| compound | system | theory | remark | Bader charge of the reacting Ru atom at the transition state [e] | Bader charge of the reacting O atom at the transition state [e] | Bader charge of the reacting Hf atom at the transition state [e] | Bader charge of the reacting C atom at the transition state [e] |
|---|---|---|---|---|---|---|---|
| clean Ru(0001) | reaction [C2H5O]* + Hf(MeCp)2Me(OMe) → Me* + [C2H5O]Hf(MeCp)2(OMe) (Hf(MeCp)2Me(OMe) = methoxo(methyl)bis(methylcyclopentadienyl)hafnium) at a full inhibitor layer of ethanol (bound by EtOH → C2H5O* + ½ H2; 5.7 per nm²), less one molecule per cell,, lateral cell area: 1.57 nm² | r2SCAN+rVV10 | an unconfirmed saddle | 0.22 | -1.16 | 2.31 | -0.34 |